First-principles data

According to r²SCAN, Zr$_4$ScN$_4$ in I4/m, No. 87 has a DOS within ~0.4 eV of E$_F$ of 0.357 states/eV per atom. According to HSE, the (100) surface of TeO2 in Ima2 (10.4 Å film) (remark: doubtful: the cells may differ in a second way, such as a distortion that only some of them made, so their differences needn't come from the stated change) has a surface energy σ of 0.38 J/m2. At the r²SCAN level, a (110) slab of RuTi$_3$ in P4/mmm, No. 123 (slab thickness = 6.4 Å) shows a DOS within ~0.2 eV of E$_F$ of 1.032 states/eV per atom. At the optB88-vdW level, a 2D sheet of 1T'-tungsten(IV) telluride in P2$_1$/m, No. 11 (1-layer slab) shows a DOS within ~0.2 eV of E$_F$ of 0.154 states/eV per atom. According to LDA, Ca2Rh2Fe2As3P in C2 (remark: doubtful: it includes the strain energy of another functional's geometry) has a formation energy referenced to the I$\bar{4}$m2 phases of CaRhFeP$_2$ and CaRhFeAs$_2$ of 1.325 meV atom⁻¹. At the r²SCAN level, sodium incorporated on the zirconium sublattice in ZrS (zirconium monosulfide) in P4/nmm, No. 129 (substitution level 1/16) shows a DOS within ~0.4 eV of E$_F$ of 0.516 states/eV per atom. At the GGA-PBEsol level, a (110) slab of Mo$_2$TaTi in Cmcm, No. 63 (slab thickness = 10.3 Å) shows a DOS within ~0.2 eV of E$_F$ of 1.153 states/eV per atom. According to GGA-PBEsol, Sr$_6$AsP$_3$ in Cm, No. 8 has a hole conductivity effective mass (directional harmonic mean) of 0.329 mₑ and a formation energy referenced to the P$\bar{3}$m1 phases of Sr$_3$P$_2$ and Sr$_3$As$_2$ of 2.071 meV atom⁻¹. According to optB88-vdW, AuTlI$_6$ in C2/m, No. 12 has a hole conductivity effective mass (directional harmonic mean) of 1.074 mₑ. At the GGA-PBEsol level, Cl substituting for O (site 3 of 4) in Ba2VO4 in P21/c (1 in 16) shows a DOS within ~0.4 eV of E$_F$ of 0.375 states/eV per atom, a spin polarisation near the Fermi level of 87.74 %, a net spin magnetic moment per cell of 5 μB and a largest local spin magnetic moment μ$_{spin}$ of 1.254 μB. At the r²SCAN level, a (100) slab of PbAgSeF in P4/nmm, No. 129 (slab thickness = 8.2 Å) shows a calculated minimum direct band gap of 1.655 eV. According to r²SCAN, the (100) surface of CaFePN in P4/nmm (3.6 Å film) (remark: doubtful) has a surface energy σ of 1.61 J/m2. According to PET-MAD-S 1.6 (machine-learned potential), Sn$_3$Au$_2$ in P6$_3$/mmc, No. 194 has a bulk modulus B of 79 GPa. According to GGA-PBEsol, Al$_3$WHf$_2$ in R$\bar{3}$m, No. 166 has an E$_f$ of -0.34 eV/atom. At the GGA-PBEsol level, arsenic incorporated on the sulfur sublattice in Zn$_2$Mg$_2$STe$_3$ in Pm, No. 6 (substitution level 1/4) shows a substitution energy of 2.42 eV. According to GGA-PBEsol, CsBrF6 in R-3m has an E$_f$ of -1.62 eV/atom.